Computed values

HfGe (space group No. 63) was studied in r²SCAN, where its r2SCAN square-wire resistivity ρ (w = 8 nm, T = 300 K) equals 42.1 μΩ cm.